compound	space group	case	functional	result
monoclinic Na$_6$AsPS$_8$	Pm	+2% uniaxial strain along [001]	r²SCAN	volume 26 Å³/atom
hexagonal WRuCo	P6$_3$/mmc	-	r²SCAN	density of states within about 0.2 eV of the Fermi level 0.533 states/eV per atom